DFT results

[HSE06] PbSn [R-3m], -2% uniaxial strain along [1-100]: density of states within about 0.2 eV of the Fermi level = 0.134 states/eV per atom, energy relative to the unstrained cell = 1.824 meV/atom, uniaxial stress, positive in tension = -0.829 GPa
[GGA-PBEsol] β-B2Mo [R-3m, No. 166]: density of states within about 0.2 eV of the Fermi level = 0.307 states/eV per atom
[WC] Co2GaHf [P4/mmm, No. 123], (001)-plane biaxial strain: +3%, cell clamped out of plane: density of states within about 0.2 eV of the Fermi level = 0.912 states/eV per atom, mean Fermi velocity = 2.449 10⁵ m/s
[GGA-PBEsol] PtAg2Cu4 [I4/mmm]: density of states within about 0.2 eV of the Fermi level = 0.340 states/eV per atom, shear modulus (Hill average) = 44.36 GPa, Young's modulus (Hill average) = 120.7 GPa, elastic constant C11 = 211.4 GPa, elastic constant C12 = 91.82 GPa, elastic constant C13 = 131.3 GPa